Q: What does r2SCAN+rVV10 give for an unsupported 8-cation-layer (011) slab cleaved from ferroelectric o-HfO₂ (Pca21) (polar c axis, F⁻ adsorption on the positive face and H⁺ adsorption on the negative face, 1 of each per 37 Å² surface cell) (remark: not checked against measurements)?
A: The surface stress along the 5.22 Å cell edge (tensile positive) is -0.25 N/m, the surface stress component perpendicular to the 5.22 Å axis (positive in tension) is 4.04 N/m and the absolute off-diagonal component of the surface stress tensor, with one axis along the 5.22 Å cell edge is 0.10 N/m.